Simulation summary

- Hf4ZrSSe9 (space group P3m1), neutral Zr-on-Hf antisite (site 3 of 4), 45-atom cell, from the pure elements: MACE-MPA-0+D3(BJ) (machine-learned potential) formation energy 0.07 eV
- YNi2Ga (space group P63/mmc), neutral carbon interstitial (C_i), supercell size: 32 atoms, reference: pure elements: r²SCAN+rVV10 formation energy 0.55 eV
- Ag2ZnSiTe4 (space group I-42m), neutral Ag vacancy, 32-atom cell, from the pure elements: HSE06 (remark: doubtful: it includes the strain energy of another functional's geometry) formation energy 0.82 eV
- Ge2SiC (space group Pm), neutral silicon-site vacancy (V_Si) (next to 2 Ge and 2 Si), supercell size: 24 atoms, reference: pure elements: r²SCAN-L (remark: doubtful: it includes the strain energy of another functional's geometry) formation energy 1.26 eV
- MgHf2O5 (space group Cmc21), neutral oxygen-site vacancy (V_O) (site 3 of 5), supercell size: 32 atoms, reference: pure elements: r2SCAN formation energy 6.89 eV
- MnFe5Co6 (space group Immm), neutral manganese on the cobalt site (Mn_Co) (next to 6 Fe and 2 Mn), supercell size: 24 atoms, reference: pure elements: MACE-MPA-0 (machine-learned potential) formation energy 0.64 eV
- HfSnS3Te (space group Cm), neutral tin on the sulfur site (Sn_S) (site 2 of 6), supercell size: 24 atoms, reference: pure elements: rVV10 formation energy 1.14 eV
- Zn7S6Se (space group Imm2), neutral zinc-site vacancy (V_Zn) (site 2 of 4), supercell size: 28 atoms, reference: pure elements: r2SCAN formation energy 4.61 eV